Simulation summary

| crystal | space group | theory | result |
|---|---|---|---|
| BaMg10Ag2 | Fmmm | r2SCAN | resistivity times mean free path along worst axis 18.0 ×10⁻¹⁶ Ω m² |
| monoclinic Rb2Sc2PaS6 | C2/m | r2SCAN+rVV10 | quadrupole coupling size (Sc) 2.90 MHz; highest NQR line (Sc) 0.620 MHz |
| monoclinic Sr3CuNb2O9 | C2/m | r2SCAN | formation energy -2.9 eV/atom |
| RbCaNpBr6 | P-31c | r2SCAN+U | volume 41 Å³/atom |
| Ta3AlB4 | Pmmm | r2SCAN | elastic constant (C44) 121 GPa; elastic constant (C55) 72.5 GPa; elastic constant (C66) 204 GPa |
| orthorhombic CdZn3O4 | Pmn2_1 | r2SCAN | bulk modulus 138 GPa |
| trigonal BiGaSeO6 | P-31c | r2SCAN shifted to the HSE06 gap | onset of direct absorption at 1 per μm 3.53 eV; calculated onset above band gap 0.42 eV; onset of direct absorption at 10 per μm 3.73 eV; direct absorption at 589 nm 0.00 per μm; efficiency of an ideal solar cell 0.5 μm thick by direct absorption 1.0 % |
| CrPd5As | P4/mmm | r2SCAN | nearest neighbours (Pd–As) 2.49 Å; nearest neighbours (Cr–Pd) 2.79 Å; nearest neighbours (Pd–Pd) 2.79 Å |